{"compound": "Si2CN4", "space_group": "Aea2", "system": "Gd on C's site", "method": "r²SCAN with HSE06 band edges", "remark": "a further charge may be stable; this method missed its lab check", "highest stable charge state [e]": 3, "q_min (lowest stable charge state) [e]": -1}
{"compound": "tetragonal perovskite BTO", "system": "Y replacing Ti", "method": "r²SCAN with HSE06 band edges", "remark": "the perfect host is probably unstable at 0 K; the carriers may be the host's own; a charge may not be stable; this method missed its lab check", "highest stable charge state [e]": 1}
{"compound": "ordered Hf0.5Zr0.5O2", "space_group": "P-1", "system": "Cu replacing Zr, alloy with an ordered atomic arrangement", "method": "HSE06", "remark": "a further charge may be stable; this method missed its lab check", "highest stable charge state [e]": 2}
{"compound": "ordered Mg0.75Cd0.25Te", "space_group": "P-43m", "system": "Sc replacing Cd, alloy with an ordered atomic arrangement", "method": "r²SCAN+rVV10 with HSE06 band edges", "remark": "a further charge may be stable; this method missed its lab check", "highest stable charge state [e]": 1, "q_min (lowest stable charge state) [e]": 0.00}
{"compound": "ordered In0.25Al0.75P", "space_group": "P-43m", "system": "C replacing In, alloy with an ordered atomic arrangement", "method": "HSE06", "remark": "this method missed its lab check", "highest stable charge state [e]": 1, "q_min (lowest stable charge state) [e]": -1}
{"compound": "ordered Mg0.125Zn0.875Se", "space_group": "F-43m", "system": "Ru replacing Mg, alloy with an ordered atomic arrangement", "method": "r²SCAN with HSE06 band edges", "highest stable charge state [e]": 2, "q_min (lowest stable charge state) [e]": -1}
{"compound": "YAl3N4", "space_group": "Cm", "system": "Au replacing Al, alloy with ordered site occupancy, 2a crystallographic site with 4 adjacent nitrogen atoms, 1.96 Å away on average", "method": "DD-RSH-CAM", "remark": "the carriers may be the host's own; a charge may not be stable; a further charge may be stable", "highest stable charge state [e]": 4}
{"compound": "cristobalite-like germanium diselenide", "space_group": "I-42d", "system": "interstitial Pt atom", "method": "HSE06", "remark": "a lower state may be missing; a further charge may be stable; this method missed its lab check", "highest stable charge state [e]": 2, "q_min (lowest stable charge state) [e]": -2}